Computed values

Within B2GP-PLYP-D3(BJ)//ωB97X-D3(BJ), the gas-phase dissociation Al(EtCp) → Al + EtCp (remark: not checked against measurements) is found to have a ΔE_diss(0 K) of 3.93 eV.
Within r2SCAN-D4//ωB97X-D3(BJ), the gas-phase dissociation Hmmp → mmp + H (parent molecule: 1-methoxy-2-methyl-2-propanol, mmp: 1-methoxy-2-methyl-2-propoxyl radical) (remark: not checked against measurements) is found to have a ΔE_diss(0 K) of 4.21 eV.
the InCl2 + NC4H8 dissociation channel of the isolated InCl2(NC4H8) molecule (ligand: pyrrolidino) was studied in ωB97M-V//ωB97X-D3(BJ) (remark: not checked against measurements), where its ΔE_diss(0 K) equals 2.32 eV.
Within PBE0-D3(BJ)//ωB97X-D3(BJ), the splitting of a free MoF3Cl molecule into neutral MoF2Cl and F fragments (remark: not checked against measurements) is found to have a ΔE_diss(0 K) of 4.50 eV.
the splitting of a free TaF2Cl3 molecule into neutral TaF2Cl2 and Cl fragments was studied in B2GP-PLYP-D3(BJ)//ωB97X-D3(BJ) (remark: not checked against measurements), where its ΔE_diss(0 K) equals 4.08 eV.
the gas-phase dissociation WO2(OMe)2 → WO(OMe)2 + O was studied in r2SCAN-D4//ωB97X-D3(BJ) (remark: not checked against measurements), where its ΔE_diss(0 K) equals 7.30 eV.
the splitting of a free AlH3(AsH3) molecule into neutral AlH2(AsH3) and H fragments was studied in PBE0-D3(BJ)//ωB97X-D3(BJ) (remark: not checked against measurements), where its ΔE_diss(0 K) equals 3.38 eV.
the gas-phase dissociation TiMe2 → TiMe + CH3 was studied in B2GP-PLYP-D3(BJ)//ωB97X-D3(BJ) (remark: not checked against measurements), where its ΔE_diss(0 K) equals 2.66 eV.
Within PBE0-D3(BJ)//ωB97X-D3(BJ), the gas-phase dissociation ZnMeF → ZnF + CH3 (remark: not checked against measurements) is found to have a ΔE_diss(0 K) of 3.16 eV.
Within ωB97M-V//ωB97X-D3(BJ), the splitting of a free BClBr molecule into neutral BCl and Br fragments (remark: not checked against measurements) is found to have a ΔE_diss(0 K) of 2.52 eV.
the gas-phase dissociation GaMe → Ga + CH3 was studied in B2GP-PLYP-D3(BJ)//ωB97X-D3(BJ) (remark: not checked against measurements), where its ΔE_diss(0 K) equals 2.63 eV.
the gas-phase dissociation CF3NO → CF3N + O (parent molecule: trifluoronitrosomethane) was studied in CCSD(T)//ωB97X-D3(BJ) (remark: not checked against measurements), where its ΔE_diss(0 K) equals 5.01 eV.
the gas-phase dissociation RuCpH(CO) → RuH(CO) + Cp was studied in r2SCAN-D4//ωB97X-D3(BJ) (remark: not checked against measurements), where its ΔE_diss(0 K) equals 3.64 eV.
Within PBE0-D3(BJ)//ωB97X-D3(BJ), the gas-phase dissociation ZrPhCl3 → ZrPhCl2 + Cl (remark: not checked against measurements) is found to have a ΔE_diss(0 K) of 5.05 eV.
Within r2SCAN-D4//ωB97X-D3(BJ), the gas-phase dissociation MgBr(OH) → MgBr + OH (remark: not checked against measurements) is found to have a ΔE_diss(0 K) of 4.43 eV.
Within ωB97M-V//ωB97X-D3(BJ), the gas-phase dissociation GaCl2(NMe2) → GaCl(NMe2) + Cl (remark: not checked against measurements) is found to have a ΔE_diss(0 K) of 4.36 eV.
the gas-phase dissociation MeCp → C6H6 (SMILES CC1=CC=C[C]1) + H (parent molecule: methylcyclopentadienyl radical) was studied in PBE0-D3(BJ)//ωB97X-D3(BJ) (remark: not checked against measurements), where its ΔE_diss(0 K) equals 4.74 eV.
the gas-phase dissociation Si(allyl)Cl3 → Si(allyl)Cl2 + Cl was studied in r2SCAN-D4//ωB97X-D3(BJ) (remark: not checked against measurements), where its ΔE_diss(0 K) equals 4.65 eV.
the gas-phase dissociation TeO(OH)2 → TeO(OH) + OH was studied in r2SCAN-D4//ωB97X-D3(BJ) (remark: not checked against measurements), where its ΔE_diss(0 K) equals 3.07 eV.
Within CCSD(T)//ωB97X-D3(BJ), the splitting of a free SiH(OH)3 molecule into neutral Si(OH)3 and H fragments (remark: not checked against measurements) is found to have a ΔE_diss(0 K) of 4.15 eV.
the splitting of a free Ti(GeH3)Cl3 molecule into neutral Ti(GeH3)Cl2 and Cl fragments was studied in PBE0-D3(BJ)//ωB97X-D3(BJ) (remark: not checked against measurements), where its ΔE_diss(0 K) equals 4.18 eV.
Within r2SCAN-D4//ωB97X-D3(BJ), the gas-phase dissociation GeMe3(OMe) → GeMe3 + OCH3 (remark: not checked against measurements) is found to have a ΔE_diss(0 K) of 3.75 eV.
the splitting of a free AlClBr2 molecule into neutral AlBr2 and Cl fragments was studied in CCSD(T)//ωB97X-D3(BJ) (remark: not checked against measurements), where its ΔE_diss(0 K) equals 4.90 eV.
Within ωB97M-V//ωB97X-D3(BJ), the splitting of a free CoCl(CO) molecule into neutral Co(CO) and Cl fragments (remark: not checked against measurements; spin-contaminated) is found to have a ΔE_diss(0 K) of 4.72 eV.